Calculated properties

Q: What does LDA give for SrHfSb [I4/mmm] (remark: doubtful: it includes the strain energy of another functional's geometry)?
A: The formation energy is -0.65 eV/atom.

Task: estimate the RPA@r2SCAN result for Nb₂Co₃Ir [R-3m].
Answer: formation energy -0.21 eV/atom

Q: What does SevenNet-0 (machine-learned potential) give for Cd4STe3 [P3m1]?
A: The formation energy is -0.50 eV/atom.

Q: What does r2SCAN give for Pt₄Rh₂NiAl₇ [C2/m]?
A: The formation energy is -1.00 eV/atom.

Q: What does MACE-MPA-0 (machine-learned potential) give for Ti₅IrGa₂ [I4/mmm]?
A: The formation energy is -0.49 eV/atom.

Q: What does WC give for TiTaRu₃Al₃ [Pmm2] (remark: doubtful: it includes the strain energy of another functional's geometry)?
A: The formation energy is -0.39 eV/atom.

Q: What does MACE-MPA-0 (machine-learned potential) give for NbMoCu₂Al₄ [C2]?
A: The formation energy is -0.22 eV/atom.

Q: What does PBEsol give for HfVCr₂N₂ [Amm2]?
A: The formation energy is -0.80 eV/atom.

Q: What does PBEsol give for WRuCo₄ [F-43m]?
A: The formation energy is 0.03 eV/atom.

Q: What does PET-MAD-S 1.6 (machine-learned potential) give for CaPt₂AlSn [P4/nmm]?
A: The formation energy is -0.93 eV/atom.

Q: What does BEEF-vdW give for BeHgCuTe₃ [Imm2] (remark: doubtful: it includes the strain energy of another functional's geometry)?
A: The formation energy is -0.07 eV/atom.

Task: estimate the WC result for Pb₂SnTi₃O₉ [Cmmm] (remark: doubtful: it includes the strain energy of another functional's geometry).
Answer: formation energy -2.32 eV/atom

Task: estimate the HSE06 result for Fe₃Ni₂ [R-3m].
Answer: formation energy -0.04 eV/atom

Q: What does SevenNet-l3i5 (machine-learned potential) give for Ba₂SrIrSe₆ [Fm-3m]?
A: The formation energy is -0.99 eV/atom.

Task: estimate the PBEsol result for ordered Hf₂.₅Zr₀.₅N [C2].
Answer: formation energy -1.06 eV/atom

Q: What does TM give for Zr₂BiN [P6₃/mmc] (remark: doubtful: it includes the strain energy of another functional's geometry)?
A: The formation energy is -1.10 eV/atom.